## monoclinic FeGe, (31-2)-oriented surface
r²SCAN results
surface energy: 1.32 J/m²

## Y₃MgRh₄ (space group R-3m)
r²SCAN results
net magnetic moment: 0.00 μB per atom

## Ca₂Rh₃Bi₅ (space group Cmc2₁), gap: HSE06
Meep, on r2SCAN results
mask's difference in best focus between two pitches: 11.1 nm
contrast of the mask's dense lines: 93.0 %

## Ca₃La₃(BO₃)₅ (space group P6₃mc)
HSE results
calculated band gap: 6.54 eV

## Bi5Se8 (space group F-43m)
HSE06, intrinsic part, bands filled at 300 K results
remark: without its moments
spin Hall conductivity in HSE06: -1 ħ/e S/cm
spin Hall conductivity in HSE06 with the spin along its own flow: 0 ħ/e S/cm

## MgBeSn₂P₄ (space group I-4)
r²SCAN results
electronic permittivity: 9.18
lowest optical vibration at Γ: 96 cm⁻¹
highest vibration at Γ, with the longitudinal shift: 532 cm⁻¹
largest principal static permittivity: 11.72

## PrPd2Ga (space group Pnma)
r²SCAN results
ratio of the second-greatest to the greatest of the three principal plasma energies: 0.80
share of sunlight that a flat surface absorbs: 43 %
transmittance of daylight through a film 10 nm thick: 25 %
plasmonic quality −ε1/ε2 at 633 nm: 0.07
reflectance at 633 nm: 53 %
contrast of the reflectance between polarisations at 633 nm: 23 points

## Ruddlesden–Popper Sr₃V₂O₇ (space group I4/mmm)
r²SCAN results
density: 5.33 g/cm³
energy above competing phases: -1 meV/atom
cohesive energy: 5.93 eV/atom

## IrCuAl₂ (space group Cmme)
r²SCAN results
formation energy: -0.72 eV per atom

## Co2Si3 (space group P-4c2)
r²SCAN results
formation energy: -0.17 eV per atom

## ordered Ga₀.₂₅Al₀.₇₅P (space group P-43m)
HSE results
calculated least direct gap: 2.31 eV
density: 2.78 g/cm³
energy above competing phases: 3 meV/atom

## Li₅Mg₂Ag₅ (space group C2/m), (010)-oriented surface
r²SCAN results
surface energy: 0.74 J/m²

## Sc₂BiTe (space group P6₃/mmc)
r²SCAN results
bulk modulus: 66 GPa

## SrTa2O6 (space group Pbcn), (110) surface
r²SCAN results
surface energy: 1.01 J/m²

## AgCdGaTe3 (space group I-42d)
r²SCAN results
formation energy: -0.41 eV per atom

## ordered InTe₀.₅Se₀.₅ (space group P-6m2)
HSEsol results
calculated band gap: 0.72 eV

## Ag₂CdSiTe₃S (space group Cm)
BSE on r2SCAN results
linear dichroism of the S K edge: 0.26 Mb
depth of the S K edge's first peak under the conduction band by the Bethe-Salpeter equation: -2.8 eV

## Cu2MgGeTe4 (space group I-42m)
HSE results
calculated least direct gap: 0.92 eV

## Li₃MgGa₂ (space group P6₃/mmc)
r²SCAN results
resistivity at 300 K of a square wire 8 nm wide in r2SCAN, with any correction for spin-orbit coupling: 39.5 μΩ cm
Drude lifetime of the electrons at 300 K in r2SCAN, with any correction for spin-orbit coupling: 7.1 fs
phonon-limited resistivity at 77 K by Ziman's formula: 5.19 μΩ cm
plasma energy in r2SCAN, with any correction for spin-orbit coupling: 4.79 eV
rise of the phonon-limited resistivity with temperature at 300 K in r2SCAN, with any correction for spin-orbit coupling: 0.364 % per K
ratio of the highest to the lowest resistivity by direction in r2SCAN, with any correction for spin-orbit coupling: 1.09

## Y₅CdTe₄ (space group I4/m), (001)-oriented surface
r2SCAN+rVV10 results
work function: 3.29 eV

## ZnHfN₂ (space group Pna2₁), temperature: 300, grain: 20
r²SCAN results
lattice thermal conductivity in its best direction at 300 K by the Boltzmann equation in r2SCAN: 17.32 W/(m K)
mean lattice thermal conductivity with one isotope of each element at 300 K by the Boltzmann equation in r2SCAN: 16.98 W/(m K)
share of the heat-carrying phonons' scattering that is by four-phonon collisions at 300 K by the Boltzmann equation in r2SCAN: 4.7 %
free path beyond which half of the heat is carried at 300 K by the Boltzmann equation in r2SCAN: 81.7 nm
lattice thermal conductivity along a at 300 K by the Boltzmann equation in r2SCAN: 16.31 W/(m K)
lattice thermal conductivity along b at 300 K by the Boltzmann equation in r2SCAN: 14.81 W/(m K)

## rhombohedral Ca₃SiO₅ (space group R3m), (0001)-oriented surface
r²SCAN results
remark: may be polar
surface energy: 1.29 J/m²

## Hf₂CBi (space group P6₃/mmc)
r²SCAN results
density: 13.23 g/cm³
cohesive energy: 6.32 eV/atom
states at Fermi level: 0.41 per eV per atom

## YCuSb2 (space group P4/nmm), (102) surface
GGA-PBEsol results
surface energy: 0.85 J/m²

## SrVSe3 (space group P21)
r²SCAN results
net magnetic moment: 0.20 μB per atom

## Ti₂Ge (space group P-62m)
r2SCAN+rVV10 results
bulk modulus: 144 GPa

## PbSb₂Te₄ (space group R-3m)
vdW-DF-cx results
formation energy: -0.18 eV per atom

## RbCu₂VS₄ (space group Ama2), (010)-oriented surface
r²SCAN results
ionization potential: 4.34 eV

## Ag₂CdGeTe₄ (space group Pc), temperature: 600, bands: hse06, carriers: holes, doping: 19
derived from AMSET without the carriers' screening of phonons (r2SCAN's bands fitted to HSE06's, with spin-orbit coupling), and from the phonons' Boltzmann equation (r2SCAN) results
peak figure of merit with holes at 600 K for the lattice scaled from 300 K: 1.18

## TaW (space group Cmmm)
r²SCAN results
mean ε2 of the transitions between bands from 800 to 2500 nm: 20.0
mean absorption of a small sphere in water from 700 to 1350 nm: 5.2 μm² per μm³
mean absorption of a small sphere in water from 400 to 700 nm: 12.4 μm² per μm³

## CoSb₂O₆ (space group P-31m)
r²SCAN results
bulk modulus: 146 GPa

## SnP₃ (space group R-3m)
r2SCAN+rVV10 results
bulk modulus: 52 GPa